DFT results

Crystal, Space group, Case, Functional, Remark, Result
amorphous In-Ga-Zn-O (In:Ga:Zn = 2:1:1), -, "O atom (neighbours Ga at 1.89 Å (which has 5 O), Zn at 2.10 Å (5 O), In at 2.16 Å (5 O), In at 2.37 Å (6 O)), quenched structure 5, no defects, broadening of 1 eV, energy axis shifted so the ZnO peak matches experiment", r2SCAN with half a core hole, such values missed their lab check; a learned potential made the glass, leading-edge position of the O K-edge XAS at σ_abs = 0.25 Mb 531.63 eV; centroid energy of the O K-edge absorption spectrum between 528 and 548 eV 538.83 eV; O K-edge NEXAFS peak position (1st of 3) 533.7 eV; absorption peak position E_peak at the O K edge (peak 2 of 3) 536.8 eV; O K-edge XAS peak energy E_peak (3rd of 3) 540.3 eV
the reaction MoCp(CO)2(NO)* → MoCp(CO)2* + NO* on Mo(321) precovered with 10.8 O per nm², -, 1.67 nm² cell, harmonic transition-state theory on RPBE//rev-vdW-DF2, "may be too fast, as any rise to the separated fragments isn't counted", log10 k_fwd (s⁻¹) at 200 °C 4.6; log10 k_fwd (s⁻¹) at 300 °C 6.1; log10 k_fwd (s⁻¹) at 400 °C 7.1; log10 of the unblocked reaction probability per gas-surface encounter at 300 °C (no blocking by the layer) -16.0
Ta2N, P-31m, "V migration by the vacancy mechanism, on Ta's site, paired with a vacancy of Ta, rich limits set by the pure elements or spontaneous vacancies, ignoring other compounds", PBEsol on r2SCAN geometries, the same calculation in r2SCAN missed its lab check; diffusion in real samples may be far faster, Q with thermal equilibrium vacancies (Ta-rich limit) 6.16 eV; Q with thermal equilibrium vacancies (N-rich limit) 4.57 eV
"Pca2₁ Hf0.5Zr0.5O2 with 6.25% Lu on cation sites, compensated by vacancies on 1.56% of O sites", -, "in-plane cell vectors of the polar phase's (111) plane scaled by 0% biaxial strain, own orientation of lowest energy, one special quasi-random Hf15Zr15Lu2O63 cell", DFT-LDA, not checked against measurements, ΔE vs. polar Pca21 film 0.0 meV per formula unit
amorphous In-Ga oxide (In:Ga = 3:1), -, O atom (of those within 4 Å) whose 1s level changes most at an O vacancy (charge +2), LAK with a full core hole on r2SCAN geometries, such values missed their lab check; a learned potential made the glass; some sites aren't minima in HSE06; some sites include a lasting rearrangement of the glass, "site-to-site scatter of the normalized first moment of the O K-edge absorption spectrum (1σ, 35 sites) 0.30 eV; E_centroid (O K-edge XAS, 528–548 eV, 1 eV broadening, calibrated to expt. ZnO peak, avg. of the 7 sites bonded to 2 In + 1 Ga) 538.48 eV; E_centroid (O K-edge XAS, 528–548 eV, 1 eV broadening, calibrated to expt. ZnO peak, avg. of the 6 sites bonded to 2 In + 2 Ga) 538.46 eV; O K-edge XAS centroid (528–548 eV, 1 eV broadening, calibrated to the measured ZnO peak, averaged over the 6 O sites bonded to 3 In) 538.27 eV; E_centroid (O K-edge XAS, 528–548 eV, 1 eV broadening, calibrated to expt. ZnO peak, avg. of the 6 sites bonded to 3 In + 1 Ga) 538.23 eV; O K-edge XAS centroid (528–548 eV, 1 eV broadening, calibrated to the measured ZnO peak, averaged over the 8 O sites bonded to 4 In) 538.04 eV"
Ru2Al3, "I4/mmm, no. 139", "freestanding 1.34-nm-diameter nanowire oriented along the [100] direction, wire stoichiometry Al19Ru13, 32 atoms in the 1D unit cell, temperature 300 K, axial current flow", RPBE on rescaled r2SCAN geometries, "not checked against measurements; its moments gain little, and may vanish with more k-points; another spin state competes", G_ball (ΔEF = -0.2 eV) 12.2 G₀; G_ball (ΔEF = -0.1 eV) 12.8 G₀; G_ball (ΔEF = +0.1 eV) 11.5 G₀; G_ball (ΔEF = +0.2 eV) 12.6 G₀
In-site-doped InAs (F-43m) with 2.8×10²⁰ Ga atoms per cm³ (1.56% of that sublattice), -, "without spin-orbit coupling, r2SCAN+rVV10 cell size and shape kept as before doping, periodically spaced neutral dopants", r²SCAN, not checked against measurements, "rms electron–defect scattering matrix element of the dopant multiplied by supercell volume Ω, for q = 0.45 Å⁻¹ at 1.25 eV from the conduction band edge 62 eV Å³"
TiAl, P4/mmm, "free-standing 1.01 nm diameter [100] nanowire, indices of the four-atom cell, 20 atoms per repeat, as Al10Ti10, 300 K, current along the wire", PBEsol on rescaled r2SCAN geometries, not checked against measurements, G_ball (ΔEF = -0.2 eV) 3.70 G₀; G_ball (ΔEF = -0.1 eV) 3.70 G₀; G_ball (ΔEF = +0.1 eV) 3.90 G₀; G_ball (ΔEF = +0.2 eV) 4.79 G₀
Nb-for-Ru substitution in amorphous Ru72B28, -, avg. over sites, r²SCAN, not checked against measurements; a learned potential made the glass; only 2 sites gave a value; sites were chosen for an easy hop of the host's atom, energy barrier for hopping into an adjacent Ru vacancy 0.66 eV
In-Zn-O in the amorphous phase (In:Zn at. ratio 1:2), -, "O atom (bonded to 2 In and 2 Zn; 3.57 Å from the defect) at interstitial H (charge -1; as H on metal; nearest metals Zn at 1.6 Å, In at 1.8 Å, Zn at 2.4 Å, Zn at 2.9 Å and Zn at 3.1 Å)", LAK on r2SCAN geometries, such values missed their lab check; a learned potential made the glass; usually not the lowest form at this charge, C_Q(¹⁷O) 1.20 MHz
a-MgSiO3, -, "reaction Mg-O + NH3 → Mg-NH2 + H-O of one molecule with one Mg-O bond, at one 1.88 Å Mg–O bond chosen for a low-energy product, with the attacked Mg bonded to 4 O and the leaving O bonded to 1 Si and 2 Mg at 118° and 119° to the bond", r2SCAN+rVV10, a learned potential made the glass, calculated Eg(Γ) before the molecule arrives 4.24 eV; calculated HOMO–LUMO gap of the reactant-complex cell at Γ 4.42 eV
alpha-Al2O3, -, "Cl(O)–Ca(Al) pair, charge +1, spin 1/2, about C1 symmetry, nucleus: Al with 6 O at 1.85 to 1.97 Å, 1.87 Å from the atom with the most spin", r2SCAN on HSE06 geometries, -, local spin population from Voronoi analysis -0.005 electrons
"the aqueous conversion of [Pt(CH3N5)(OH)4(H2O)] (octahedral, singlet, ligand bound by 1 ring N, protonated at ring N) to [Pt(CH2N5)(OH)3(H2O)2] (octahedral, singlet, ligand bound by 1 ring N)", -, "balanced by liquid water; ligand, in any protonation state: 5-aminotetrazolate", ωB97M-V/SMD//B3LYP-D4 with no outer waters, not checked against measurements, standard-state Gibbs free energy change (25 °C) 3.7 kJ/mol
Cl_O in amorphous In-Ga-Zn-O (In:Ga:Zn = 3:1:1), -, "oxygen site, original nearest neighbors: Ga 1.83 Å, In 2.07 Å, In 2.20 Å", r²SCAN, a learned potential made the glass; not checked against measurements; one site in one model; includes a lasting rearrangement of the glass, "Fermi level, counted upwards from the conduction band minimum, at which the ion takes two electrons and parts into a neutral O vacancy and a distant ion (charge +1) 1.07 eV"
transition state for inward diffusion of N at NiSi(010) with mixed Ni/Si termination, -, "axes b < a < c, the most weakly bound atom of an adsorbed layer of 5.2 N atoms/nm² (3 per cell), with the others left on the surface, between its most stable site on the surface and that up to 2.15 Å deep", rev-vdW-DF2, -, "smaller of the two nitrogen normal-mode frequencies transverse to the reaction path with the host immobilized 457 1/cm; N local vibrational mode (LVM) frequency, higher of two normal to the migration path, host frozen 642 1/cm"
wurtzite GaN, "P63mc, no. 186", "Li(Ga)–Ge(Ga) pair, total spin moment of 1 μB in the 0 charge state and 0 μB in the -1 charge state", DD-r2SCAN, such values missed their lab check, "vertical optical emission energy, conduction band to defect, charge 0 before capture 1.76 eV; Franck-Condon photoionization energy for electron release from charge -1 3.27 eV; photon energy of vertical emission on hole capture at charge -1, if radiative 0.42 eV; vertical valence-band-to-defect transition energy, initial charge 0 1.93 eV"